Calculated properties

monoclinic (P21/c) ZrO2 with Ca on 6.25% of the cation sites and Mo on 6.25% of the cation sites, stress-free, one quasi-random Zr28Ca2Mo2O64 cell by r2SCAN+rVV10 → density 5.707 g/cm³, effective polar phonon frequency 333 cm-1
amorphous In-Ga-Zn-O (In:Ga:Zn = 10:1:1), In atom (bonded to 5 O; 2.67 Å from the defect) at interstitial H (charge -1; as a hydroxyl; nearest metals In at 2.3 Å, Zn at 2.4 Å, In at 2.5 Å, In at 2.7 Å and In at 2.9 Å) by r2SCAN meta-GGA (remark: such values missed their lab check, which had only other elements; a learned potential made the glass; it may ionize in a larger cell; metals trap two of the electrons, and in HSE06 such forms are almost never as stable as charge +1; includes a lasting rearrangement of the glass) → quadrupole coupling C_Q of ¹¹⁵In 150 MHz, field-gradient asymmetry η 0.74
reaction Ni(CH2CHCH2)(Cp)* → Ni(CH2CHCH2)* + (Cp)* on Ni/Si-terminated NiSi(111) precovered with 2.6 H per nm², surface cell area 1.16 nm² by harmonic transition-state theory on rev-vdW-DF2 (remark: this method missed its lab check on clean surfaces' barriers; the barrier may be too high, as the path starts above the reactants' lowest state; the layer rearranges into a higher form than its reference, and a lower one may exist; DFT didn't follow the whole path; may be too fast, as any rise to the separated fragments isn't counted) → log10 of the reaction probability per collision from the gas (300 °C, if the layer doesn't block it) -0.2
Rh [Fm-3m], randomly placed Hf atoms on Rh sites, concentration of 12.0 per 100 host sites by r2SCAN on PBEsol geometries → rough share of the projected density of states at the Fermi level (on Rh) 97 %, rough share of the projected density of states at the Fermi level (on Hf) 3 %
amorphous HfO2 with 6.7 OH per nm², Cl atom (bonded to Al, and to Hf of the surface) of intact adsorbed AlMeCl2, coverage 0.84 per nm² by HSE06 ΔSCF on r2SCAN+rVV10 geometries (remark: not checked against measurements; one small patch, and a learned potential made the glass; partly dissociated, with a bond stretched by over 18%) → core-level Cl 2p3/2 binding-energy shift (relative to Cl bonded to Al in gaseous AlMeCl2) -3.37 eV
bimolecular gas-phase abstraction step NH2 + SiH2I2 → NH3 + SiHI2 by transition-state theory with Eckart tunneling on PBE0-D3(BJ)//ωB97X-D3(BJ) → log10 of the rate constant in cm³ molecule⁻¹ s⁻¹ (100 °C, high-pressure limit) -12.1, log10 of the rate constant in cm³ molecule⁻¹ s⁻¹ (200 °C, high-pressure limit) -12.2, log10 of the rate constant in cm³ molecule⁻¹ s⁻¹ (300 °C, high-pressure limit) -12.3, log10 of the rate constant in cm³ molecule⁻¹ s⁻¹ (400 °C, high-pressure limit) -12.3
gas-phase reaction e + ZrCl3(NSi2H6) → ZrCl3 + NSi2H6⁺ + 2e with rearrangement of the cation by CCSD(T)//ωB97X-D3(BJ) (remark: not checked against measurements) → thermochemical threshold energy at 0 K 10.51 eV
a-In-Hf-O (In:Hf = 5:1) containing an H_i defect, 155-atom cell, configuration 2 by HSE06 + transition-state theory with r2SCAN prefactors (remark: a learned potential made the glass; the activation energy is too high, to judge by measurements on In-Ga-Zn oxides) → activation energy of the defect's diffusivity (charge +1, 100 to 400 °C) 1.13 eV, log10 of the diffusivity's Arrhenius prefactor in cm²/s (charge +1, 100 to 400 °C) -1.4